Be2PbBaF8 [C2/m]
functional: r2SCAN shifted to the HSE06 gap
direct-transition absorption onset at α = 1 × 10⁴ cm⁻¹: 7.07 eV
calculated E_onset − E_g: 0.00 eV
direct-transition absorption onset at α = 10 × 10⁴ cm⁻¹: 7.14 eV
α_dir(589 nm): 0.00 per μm
ideal PCE at 0.5 μm absorber thickness (direct transitions only): 0.0 %

manganese titanate [P-1]
functional: r2SCAN+U shifted to the HSE06 gap
direct-transition absorption onset at α = 1 × 10⁴ cm⁻¹: 3.14 eV
calculated E_onset − E_g: 0.09 eV
direct-transition absorption onset at α = 10 × 10⁴ cm⁻¹: 3.46 eV
α_dir(589 nm): 0.00 per μm
ideal PCE at 0.5 μm absorber thickness (direct transitions only): 3.1 %

Al2TeS4 [I4/m]
functional: r2SCAN shifted to the HSE06 gap
direct-transition absorption onset at α = 1 × 10⁴ cm⁻¹: 2.93 eV
calculated E_onset − E_g: 0.35 eV
direct-transition absorption onset at α = 10 × 10⁴ cm⁻¹: 3.11 eV
α_dir(589 nm): 0.00 per μm
ideal PCE at 0.5 μm absorber thickness (direct transitions only): 4.6 %

Mo2CoCsO8 [C2/m]
functional: r2SCAN+U shifted to the HSE06 gap
direct-transition absorption onset at α = 1 × 10⁴ cm⁻¹: 3.95 eV
calculated E_onset − E_g: 0.05 eV
direct-transition absorption onset at α = 10 × 10⁴ cm⁻¹: 4.43 eV
α_dir(589 nm): 0.00 per μm
ideal PCE at 0.5 μm absorber thickness (direct transitions only): 0.0 %

CoZnF6 [R-3]
functional: r2SCAN+U shifted to the HSE06 gap
direct-transition absorption onset at α = 1 × 10⁴ cm⁻¹: 3.67 eV
calculated E_onset − E_g: 0.08 eV
direct-transition absorption onset at α = 10 × 10⁴ cm⁻¹: 3.92 eV
α_dir(589 nm): 0.00 per μm
ideal PCE at 0.5 μm absorber thickness (direct transitions only): 0.6 %

Sn2ZrO6 [P-31m]
functional: r2SCAN shifted to the HSE06 gap
direct-transition absorption onset at α = 1 × 10⁴ cm⁻¹: 5.10 eV
calculated E_onset − E_g: 0.09 eV
direct-transition absorption onset at α = 10 × 10⁴ cm⁻¹: 5.65 eV
α_dir(589 nm): 0.00 per μm
ideal PCE at 0.5 μm absorber thickness (direct transitions only): 0.0 %

ZrHf7O16 [P1]
functional: r2SCAN shifted to the HSE06 gap
direct-transition absorption onset at α = 1 × 10⁴ cm⁻¹: 6.21 eV
calculated E_onset − E_g: 0.30 eV
direct-transition absorption onset at α = 10 × 10⁴ cm⁻¹: 6.50 eV
α_dir(589 nm): 0.00 per μm
ideal PCE at 0.5 μm absorber thickness (direct transitions only): 0.0 %

K3LiSe2O6 [P-3m1]
functional: r2SCAN shifted to the HSE06 gap
direct-transition absorption onset at α = 1 × 10⁴ cm⁻¹: 5.67 eV
calculated E_onset − E_g: 0.17 eV
direct-transition absorption onset at α = 10 × 10⁴ cm⁻¹: 5.77 eV
α_dir(589 nm): 0.00 per μm
ideal PCE at 0.5 μm absorber thickness (direct transitions only): 0.0 %

PbAgLi2F8 [Cmmm]
functional: r2SCAN shifted to the HSE06 gap
direct-transition absorption onset at α = 1 × 10⁴ cm⁻¹: 3.08 eV
calculated E_onset − E_g: 0.02 eV
direct-transition absorption onset at α = 10 × 10⁴ cm⁻¹: 3.08 eV
α_dir(589 nm): 0.00 per μm
ideal PCE at 0.5 μm absorber thickness (direct transitions only): 1.4 %

Ba2Fe(BO3)2 [P-1]
functional: r2SCAN+U shifted to the HSE06 gap
direct-transition absorption onset at α = 1 × 10⁴ cm⁻¹: 5.35 eV
calculated E_onset − E_g: 1.29 eV
direct-transition absorption onset at α = 10 × 10⁴ cm⁻¹: 5.90 eV
α_dir(589 nm): 0.00 per μm
ideal PCE at 0.5 μm absorber thickness (direct transitions only): 0.0 %

Hf7Sr2O16 [R-3]
functional: r2SCAN shifted to the HSE06 gap
direct-transition absorption onset at α = 1 × 10⁴ cm⁻¹: 6.38 eV
calculated E_onset − E_g: 0.24 eV
direct-transition absorption onset at α = 10 × 10⁴ cm⁻¹: 6.56 eV
α_dir(589 nm): 0.00 per μm
ideal PCE at 0.5 μm absorber thickness (direct transitions only): 0.0 %

barium dititanate [C2]
functional: r2SCAN shifted to the HSE06 gap
direct-transition absorption onset at α = 1 × 10⁴ cm⁻¹: 4.44 eV
calculated E_onset − E_g: 0.76 eV
direct-transition absorption onset at α = 10 × 10⁴ cm⁻¹: 4.82 eV
α_dir(589 nm): 0.00 per μm
ideal PCE at 0.5 μm absorber thickness (direct transitions only): 0.0 %

VBiNaCl6 [P-31c]
functional: r2SCAN+U+rVV10 shifted to the HSE06 gap
direct-transition absorption onset at α = 1 × 10⁴ cm⁻¹: 3.33 eV
calculated E_onset − E_g: 0.24 eV
direct-transition absorption onset at α = 10 × 10⁴ cm⁻¹: 3.85 eV
α_dir(589 nm): 0.00 per μm
ideal PCE at 0.5 μm absorber thickness (direct transitions only): 1.9 %

bismuth indate [Pnma]
functional: r2SCAN shifted to the HSE06 gap
direct-transition absorption onset at α = 1 × 10⁴ cm⁻¹: 3.97 eV
calculated E_onset − E_g: 0.28 eV
direct-transition absorption onset at α = 10 × 10⁴ cm⁻¹: 4.20 eV
α_dir(589 nm): 0.00 per μm
ideal PCE at 0.5 μm absorber thickness (direct transitions only): 0.1 %

HgPbK2F6 [P4mm]
functional: r2SCAN shifted to the HSE06 gap
direct-transition absorption onset at α = 1 × 10⁴ cm⁻¹: 4.38 eV
calculated E_onset − E_g: 1.35 eV
direct-transition absorption onset at α = 10 × 10⁴ cm⁻¹: 4.47 eV
α_dir(589 nm): 0.00 per μm
ideal PCE at 0.5 μm absorber thickness (direct transitions only): 0.0 %

C7H7NO3 [P-1]
functional: r2SCAN+rVV10 shifted to the HSE06 gap
direct-transition absorption onset at α = 1 × 10⁴ cm⁻¹: 3.23 eV
calculated E_onset − E_g: 0.17 eV
direct-transition absorption onset at α = 10 × 10⁴ cm⁻¹: 3.33 eV
α_dir(589 nm): 0.00 per μm
ideal PCE at 0.5 μm absorber thickness (direct transitions only): 2.5 %